LaMn₂Sn₂ (#139)
functional: PBEsol+SOC
net magnetic moment: 0.0 μB per atom

Co3PdPt2 (Amm2), spins alternating (110) planes
functional: DFT (PBEsol)
net magnetic moment: 0.0 μB per atom

Cr₄InTe₈ (#216), FM configuration
functional: DFT (PBEsol)
net magnetic moment: 0.8 μB per atom

W₃MnSe₈ (#166)
functional: r2SCAN+rVV10
net magnetic moment: 0.2 μB per atom